Calculated properties

crystal & space group & case & functional & remark & result & observed \\
\hline
(110)-oriented bialkali antimonide CsK$_2$Sb surface & - & 12.1 Å film & HSEsol & - & EA 1.86 eV & CsK2Sb (cubic, Fm-3m): electron affinity = 1.1 eV (p-type photocathode) \\
Mg2Si & Fm-3m & Nb substituting for Mg, 6.25% Nb & mTASK & - & theoretical highest occupied to lowest unoccupied eigenvalue gap 0.000 eV & - \\
(110)-oriented tetragonal ordered SrMg$_{0.5}$Zn$_{0.5}$ surface & P4/mmm & 11.0 Å film & HSE06 & - & vacuum work function 2.60 eV & - \\
trigonal Cu4 Ge2 Zr3 & P31m & point defect Pt$_{\mathrm{Cu}}$ (9-fold site), 1 in 12 & AM05 & doubtful: it includes the strain energy of another functional's geometry & substitutional energy -1.05 eV & - \\
y-yttrium disilicate & - & - & DSH & - & theoretical widest DOS gap near the Fermi level E$_F$ 8.993 eV; theoretical highest occupied to lowest unoccupied eigenvalue gap 8.993 eV & - \\
LaO2 & Immm & (010) surface, 13.2 Å film & HSE12+SOC & - & theoretical band gap 5.17 eV & - \\
Mg3Zn5S8 & P3m1 & As substituting for S (site 5 of 8), 1 in 24 & mBEEF & doubtful: it includes the strain energy of another functional's geometry & substitutional energy 3.81 eV & - \\
tetragonal SnSe (tin selenide) & I4/mmm & (110) slab, 12.1 Å film & HSE06 & - & theoretical direct band gap 0.781 eV & bulk SnSe (Pnma): smallest direct gap = 1.3 eV (bulk) \\
monoclinic Al3 Ga1 In2 N6 & Pm & neutral point defect N$_{\mathrm{i}}$, 24-atom cell & r2SCAN & - & largest host-atom relaxation distance 0.554 Å & - \\
monoclinic Ca2 N1 P3 Sn1 Zr1 & Pm & - & MACE-MPA-0 (machine-learned potential) & - & VRH shear modulus G 35.27 GPa; polycrystalline Young's modulus (Hill) 91.31 GPa; maximum zone-centre vibrational frequency of the computational cell 397.9 cm-1; mixing enthalpy with respect to P2/m Ca$_2$ZrSnN$_4$ and P2/m Ca$_2$ZrSnP$_4$ 61.93 meV per atom; Poisson's ratio from the Hill-averaged bulk and shear moduli 0.294; longitudinal sound speed in the polycrystalline material 5.455 km/s & - \\
Ba4Sr2Ca3 & C2/m & (001) surface, 9.9 Å film & PBEsol & - & vacuum work function 2.47 eV & - \\
LiFeC2O6 & R-3 & P substituting for O, 1 in 24 & HSE06 & not the ground state & theoretical highest occupied to lowest unoccupied eigenvalue gap 0.712 eV; total spin magnetic moment of the cell 17 Bohr magnetons; maximum atom-resolved spin moment 4.215 Bohr magnetons & - \\
orthorhombic Al2 Ru3 Ti1 & Cmmm & - & PBEsol & - & ΔH$_f$ -0.71 eV atom⁻¹ & - \\
hexagonal BaFeO$_3$ & - & point defect Rh$_{\mathrm{Fe}}$ (site 1 of 2), 1 in 6 & mBEEF & doubtful: it includes the strain energy of another functional's geometry & substitutional energy 2.28 eV & - \\
cubic Ru4 Sn4 Sr3 & I$\bar{4}$3m & point defect Pb$_{\mathrm{Sn}}$, 25% Pb & MS-PBEl & - & electronic DOS in a window of about ±0.4 eV centered on the Fermi energy 0.688 states/eV per atom & - \\
Fe2PdNi6 & C2/m & - & PBEsol & - & electronic DOS in a window of about ±0.2 eV centered on the Fermi energy 1.032 states/eV per atom; spin polarization near E$_F$ -66.97 %; VRH shear modulus G 95.35 GPa; polycrystalline Young's modulus (Hill) 249.7 GPa; maximum atom-resolved spin moment 2.836 Bohr magnetons; Poisson's ratio from the Hill-averaged bulk and shear moduli 0.309 & - \\
rhombohedral Ba1 K2 Mo2 O8 & R$\bar{3}$m & neutral point defect Ba$_{\mathrm{K}}$, 26-atom cell, from the pure elements & PBEsol & - & formation enthalpy -0.77 eV & - \\
monoclinic Pt1 S2 Se2 V1 & C2/m & two-dimensional crystal, 1 layer & r2SCAN+D3(BJ) & - & electronic DOS in a window of about ±0.2 eV centered on the Fermi energy 0.244 states/eV per atom; spin polarization near E$_F$ 71.37 %; maximum atom-resolved spin moment 1.207 Bohr magnetons & - \\
cubic Mg1 Pd1 Rh1 Sc1 & F$\bar{4}$3m & - & vdW-DF3-opt1 & - & electronic DOS in a window of about ±0.2 eV centered on the Fermi energy 0.508 states/eV per atom; Fermi-surface average of v$_F$ 4.172 10⁵ m/s & - \\
MgTaRh2 & P4/mmm & - & MACE-MPA-0 (machine-learned potential) & - & lowest optical-branch frequency at the BZ center (negative for an imaginary mode) 76.01 cm-1 & - \\
(001)-oriented rock salt cadmium oxide surface & - & 7.1 Å film & SOGGA & - & electronic DOS in a window of about ±0.2 eV centered on the Fermi energy 0.155 states/eV per atom & - \\
CaMgP2Se6 & R3 & sheet, 2 layers & vdW-DF-cx & - & m$_h$* (harmonic average over directions) 0.803 m_e & - \\
SrCoSi & P4/nmm & (100) surface, 5.8 Å film & HSEsol & doubtful: it includes the strain energy of another functional's geometry & surface energy per unit area 1.27 J m-2 & - \\
orthorhombic Hg1 Mg2 S3 & Fdd2 & - & r2SCAN & - & V/N 23.7 Å³ per atom & - \\
(110)-oriented tetragonal Au1 Ni3 Zn2 surface & P4/mmm & 7.9 Å film & r2SCAN & - & surface energy per unit area 1.58 J m-2 & - \\
tetragonal Ag1 In4 La5 & P4/mmm & - & PBEsol & - & ΔH$_f$ -0.47 eV atom⁻¹ & - \\
hexagonal Ga4 Mg7 & P$\bar{6}$m2 & - & r2SCAN & - & length of lattice vector a 8.860 Å; c 3.238 Å & - \\
trigonal C1 N6 Nb1 W6 & P3m1 & point defect As$_{\mathrm{N}}$ (site 4 of 6), 16.7% As & PBEsol & - & electronic DOS in a window of about ±0.4 eV centered on the Fermi energy 0.406 states/eV per atom & - \\
Zr3Se2Te4 & P-3m1 & - & MGGAC & - & electronic DOS in a window of about ±0.4 eV centered on the Fermi energy 0.211 states/eV per atom & - \\
rhombohedral Cu3 Pd3 Pt1 & R$\bar{3}$ & - & SevenNet-l3i5 (machine-learned potential) & - & lowest optical-branch frequency at the BZ center (negative for an imaginary mode) 80.42 cm-1 & - \\
triclinic Au2 Co1 F12 Fe1 & P$\bar{1}$ & - & r2SCAN+rVV10 & doubtful & m$_h$* (harmonic average over directions) 3.559 m_e & - \\
CrB-type niobium monoboride & Cmcm & point defect S$_{\mathrm{B}}$, 1 in 14 & SCAN+rVV10 & - & electronic DOS in a window of about ±0.4 eV centered on the Fermi energy 0.303 states/eV per atom & - \\